crystal, space group, case, theory, remark, surface formation energy [J m⁻²]
GdPt2O4, I41/a, (110)-oriented surface, r2SCAN, -, 1.68
Fe5Al2Si, I4/mmm, (101)-oriented surface, r2SCAN, perhaps lowered by a distortion, 1.93